DFT results

Within HSE06 at r²SCAN's lattice, Bi on Si's site next to interstitial C in diamond cubic Si in Fd-3m (charge +1, Cs symmetry) is found to have an average distance between the defect C and its 2 neighbouring Si atoms in a supercell of 64 lattice sites sampled at a single k-point of 1.745 Å.